Calculated properties

Within PBEsol, La₂Hf₂O₅Se₂ [I4/mmm] ((001) biaxial strain, ε_∥ = +1.5%, ε_⊥ = 0) is found to have a harmonic average of the effective mass of holes over crystal directions of 0.558 m_0 and an avg. in-plane stress (+ = tension) of 4.297 GPa.
Sn₃Ge₃Se₂Te₄ [Cm] was studied in AK13 (remark: doubtful), where its harmonic average of the effective mass of holes over crystal directions equals 0.608 m_0.